Cu<sub>23</sub>MnO<sub>24</sub> (space group P-1, #2) by r²SCAN+U -> bulk modulus B<sub>0</sub> 131 GPa
PbS2 (space group I4/mcm) by r²SCAN+rVV10 -> bulk modulus B<sub>0</sub> 61 GPa
Pb4SnTe5 (space group R-3m) by r²SCAN+rVV10 -> bulk modulus B<sub>0</sub> 45 GPa
Ge<sub>4</sub>Ir<sub>4</sub>Na<sub>3</sub> (space group I-43m, #217) by r2SCAN -> bulk modulus B<sub>0</sub> 118 GPa
HoBiSe3 (space group R3m) by r²SCAN+rVV10 -> bulk modulus B<sub>0</sub> 35 GPa
Cd<sub>4</sub>Cu<sub>7</sub>Ge (space group P-1, #2) by r2SCAN -> bulk modulus B<sub>0</sub> 108 GPa
ordered Hf<sub>0.5</sub>Zr<sub>1.5</sub>Si (space group Fmm2, #42) by r²SCAN+rVV10 -> bulk modulus B<sub>0</sub> 138 GPa
La<sub>2</sub>Mg<sub>7</sub> (space group R-3m, #166) by r²SCAN+rVV10 -> bulk modulus B<sub>0</sub> 39 GPa